Computed values

1. monoclinic HfO2 (P21/c), Ca on Hf's site next to N on O's site, charge +3, on the O site with 3 Hf at 2.04 to 2.14 Å, atom: O with 1 N at 1.40 Å, 2 Hf at 2.21 to 2.44 Å and 1 Ca at 2.43 Å, 1.4 Å from the defect: r2SCAN ΔSCF (remark: such values missed their lab check) oxygen 1s core-electron binding energy minus its value at the same site in the defect-free lattice 3.32 eV, O 1s XPS chemical shift vs. the mean of all oxygen sites in the defect-free crystal 3.08 eV, initial-state component of the oxygen 1s XPS chemical shift, referenced to the same crystallographic site in the defect-free host 3.09 eV, screening contribution to the O 1s binding-energy shift with respect to the corresponding site in the pristine crystal 0.23 eV
2. α-cristobalite SiO$_2$(101) with 4.9 Q³ silanols/nm², O atom (in C9H17N2O3Zr; bonded to 2 O) of the adsorbed product of the step O-Zr(C5H5)(NMe2)2* + O3 → O-Zr(NMe2)2(C5H5O3)* (earlier: ZrCp(NMe2)3 binds at O-H and loses NMe2 as HNMe2), coverage = 0.61/nm2: HSE06 ΔSCF on r2SCAN+rVV10 geometries (remark: not checked against measurements; the product may have lower forms; less sure, as electrons probably drifted into a level that the hole pulls down) ΔBE(O 1s) relative to the O atom bonded to 2 O atoms in O$_3$(g) -7.01 eV